LAK on r2SCAN geometries gives a hydroxyl's O at interstitial H (charge +1) in amorphous In-Ga oxide (In:Ga = 1:2) (remark: such values missed their lab check; a learned potential made the glass; some sites aren't minima in HSE06; some sites include a lasting rearrangement of the glass) a mean magnitude of the ¹⁷O quadrupolar coupling constant C_Q over 32 sites of 5.75 MHz, a ¹⁷O C_Q magnitude (min of 32 sites) of 3.26 MHz, a maximum absolute nuclear quadrupole coupling constant C_Q of oxygen-17 among 32 sites of 7.94 MHz, a 1σ scatter of absolute ¹⁷O C_Q values over 32 sites of 1.14 MHz, a mean abs(C_Q) of ¹⁷O over 7 sites coordinated by 2 Ga of 6.38 MHz and a mean abs(C_Q) of ¹⁷O bonded to 2 In and 1 Ga (7 sites) of 4.58 MHz. HSE06 on r2SCAN geometries gives an O atom (bonded to 1 In, 1 Ga and 1 Zn at 1.86 to 2.04 Å) in In-Ga-Zn oxide (amorphous, 3:2:1 metal atomic ratio) (quenched, defect-free, sample ID 5) (remark: such values missed their lab check; a learned potential made the glass) a C_Q(¹⁷O) of 4.12 MHz.